Computed values

crystal; case; method; remark; E_mix (reference: HfSSe and HfSTe sheets of the same type) [meV atom⁻¹]
ordered HfSTe0.75Se0.25; two-dimensional structure; hybrid DFT (HSE06); doubtful: it includes the strain energy of another functional's geometry; -1.200